Computed values

CoIn3Y8 (P63mc), point defect V_Y⁰ (site 2 of 4), 24-atom cell, chemical potentials of the pure elements by GGA-PBEsol -> formation energy 2.3 eV
Hf6C5O (C2/m), (010) surface, 14.6 Å film by HSE06 (remark: doubtful: it includes the strain energy of another functional's geometry) -> surface energy 4.5 J/m2
AlIn2Te3 (C2/m) by SevenNet-l3i5+D3(BJ) (machine-learned potential) -> volume 33 Å³/atom
Ba3Pd2Ga2 (Immm), (100) surface, 6.5 Å film by HSE06 -> calculated band gap 0.0 eV
Au4In3Pd2 (C2/c), (001)-oriented surface, thickness t = 10.2 Å by PET-OMat-S (machine-learned potential) -> surface energy 0.7 J/m2
Hf2InNTi (P4/mmm), point defect V_N⁰, supercell of 30 atoms by r²SCANh (remark: doubtful: the moment doesn't fit the electron count, so bands are partly filled on this k-mesh) -> calculated gap between filled and empty levels 0.000 eV, net spin moment of the cell 1.5 μB, largest spin moment on one atom 0.647 μB
Nb2RhV (P42/mmc), point defect W_V, 1 out of 8 by HSE06 -> density of states within about 0.4 eV of the Fermi level 0.649 states/eV per atom
ZnIn2Se4 (zinc indium selenide) (P-42m) by B1WC -> calculated band gap 1.8 eV; vs experimental value: ZnIn2Se4 (phase not stated): band gap = 1.82 eV (one of three discrepant reported values)